DFT results

compound & symmetry & functional & bulk modulus [GPa] \\
\hline
RhZnIn$_{2}$ & P4$_{2}$/mnm & r2SCAN & 97 \\
strontium dioxide & C2/c & r2SCAN+rVV10 & 73 \\